Computed values

r2SCAN+rVV10 gives InRhI₆ (No. 148) a net magnetic moment μ of 0.00 μB per atom.
LAK gives Li5SiP3 (Imm2) a net magnetic moment μ of 0.00 μB per atom.
r²SCAN predicts that CaRu₂O₆ (No. 162) has a net magnetic moment μ of 0.00 μB per atom.
r2SCAN+U predicts that Mn₃O₄F (No. 63) has a net magnetic moment μ of 0.00 μB per atom.
r²SCAN predicts that Ac₂MgAg (No. 225) has a net magnetic moment μ of 0.00 μB per atom.
r²SCAN predicts that Cs₄CaNi₃F₁₂ (No. 166) (remark: the magnetic order is undecided) has a net magnetic moment μ of 0.30 μB per atom.
HSE06 gives LaInTe₂ (No. 59) a net magnetic moment μ of 0.00 μB per atom.
PBE predicts that LuSc₃O₆ (No. 15) has a net magnetic moment μ of 0.00 μB per atom.
r²SCAN gives ZrFe₃CoP₂ (No. 31) a net magnetic moment μ of 1.19 μB per atom.
r²SCAN predicts that Sc₂NiAl (No. 225) has a net magnetic moment μ of 0.00 μB per atom.
r²SCAN predicts that Ta₃ReS₆ (No. 193) has a net magnetic moment μ of 0.00 μB per atom.
r²SCAN predicts that PbCu₃V₂O₈Cl₂ (No. 72) has a net magnetic moment μ of 0.00 μB per atom.